Mg2Y3Au3In [Amm2] | DFT-HSE06 | theoretical band-gap energy 0.00 eV
(110) Mg4Sn3Zn surface [P4/mmm, #123], 11.3 Å film | rev-vdW-DF2 | theoretical band-gap energy 0.00 eV
NaSrAs [F-43m], (110) surface, 15.1 Å film | revTPSS | theoretical band-gap energy 1.05 eV
ZrTa2C [Cmmm] | r2SCAN+rVV10 | theoretical band-gap energy 0.00 eV
GaNbO4 [I41md], (110) surface, 9.3 Å film | DFT-HSE06 | theoretical band-gap energy 4.18 eV
(110) Pb3Se4Sn surface [P4/mmm, #123], 15.1 Å film | DFT (LDA) | theoretical band-gap energy 0.32 eV
As2Cs3KNa2 [C2/m, #12] | r2SCAN0 | theoretical band-gap energy 1.29 eV
CuGe2PtSr [I-4m2, #119] | DFT-HSE06 | theoretical band-gap energy 0.00 eV
AuCuZr [P-6m2, #187] | DFT-HSE06 | theoretical band-gap energy 0.00 eV
(100) IrTi2 surface [I4/mmm, #139], 4.6 Å film | DFT-PBEsol | theoretical band-gap energy 0.00 eV
Hf2ZrTiSe8 [C2/m], sheet, 3 layers | rVV10 | theoretical band-gap energy 0.18 eV
BaPtSiSr, (11-20)-oriented film, about 11 Å thick (on the ordered crystal's own axes), with K for the outermost Ba | HISS+SOC | theoretical band-gap energy 0.00 eV